Simulation summary

## Fe2Ni9Zn [P4/mmm]
r2SCAN meta-GGA results
electronic density of states near the Fermi level (within about 0.4 eV): 0.582 states/eV per atom
spin polarization around the Fermi energy: -48.52 %
maximum local spin moment: 3.167 μ_B

## Ti2Sn2SSe7 [P1], neutral V_Sn (next to 6 Se), supercell of 36 atoms
DFT-LDA results
remark: doubtful: the average over energy may be far from the value at the Fermi level itself, and can even change the other way
electronic density of states near the Fermi level (within about 0.4 eV): 0.319 states/eV per atom

## YScAl2N4 [R3m]
DFT (PBEsol) results
remark: doubtful: the gap is so narrow that the bands may be inverted
harmonic mean of the directional hole effective masses: 0.413 m_0

## TeAsI [P2_1/m]
rVV10 results
heat of formation: -0.30 eV atom⁻¹

## Cd3Hg2S2Te3 [R3m], (11-20) slab, slab thickness = 4.4 Å
HISS results
EA: 3.42 eV

## SiO2 [P6_322], Ir_Si, sublattice concentration 1/12
DSH results
remark: doubtful
calculated maximum gap around the Fermi energy: 6.159 eV
experiment: undoped SiO2 (amorphous, fused silica): band gap 9.0 eV (298 K)

## Mg2LaZn2Sn2 [R-3m], (11-20) slab, slab thickness = 7.0 Å
r2SCAN meta-GGA results
surface energy per unit area: 0.67 J m⁻²

## TiNb2Ga2 [P4/mbm], Zr_Ti, sublattice concentration 1/6
HSEsol results
electronic density of states near the Fermi level (within about 0.4 eV): 0.539 states/eV per atom

## WPt3 [P63/mmc], Ta substituting for W, 1 in 6
r2SCAN meta-GGA results
electronic density of states near the Fermi level (within about 0.4 eV): 0.516 states/eV per atom

## La3In3Ga [P-1], neutral V_Ga, 28-atom supercell, referenced to the pure elements
HSE06 hybrid DFT results
remark: doubtful: it includes the strain energy of another functional's geometry
E_f: 2.09 eV

## Cd3SSeTe [P63mc], Br substituting for S, 1 in 6
r2SCAN meta-GGA results
calculated energy of the lowest unoccupied state relative to the highest occupied state: 0.000 eV

## BaSrGa2Al2 [P4mm], neutral V_Ga (site 2 of 2), supercell of 24 atoms
r2SCAN meta-GGA results
mean radial displacement of the defect's first coordination shell (positive outward): -0.041 angstrom
largest host-atom relaxation distance: 0.165 angstrom

## ScIn2Se4 [R-3m]
r2SCAN meta-GGA results
remark: doubtful: it includes the strain energy of another functional's geometry
heat of formation: -1.04 eV atom⁻¹

## HfZr2N [Immm], (010) slab, slab thickness = 8.8 Å
r2SCAN meta-GGA results
electronic density of states near the Fermi level (within about 0.2 eV): 0.719 states/eV per atom

## In2GaTeSe2, neutral V_Ga (next to 1 In and 3 Te) in a sheet, supercell of 36 atoms
r2SCAN meta-GGA results
cell spin magnetic moment: 1 μ_B
maximum local spin moment: 0.290 μ_B

## ilmenite-type ZnSiO3, (11-20) slab, slab thickness = 4.8 Å
DFT (PBEsol) results
EA: 4.14 eV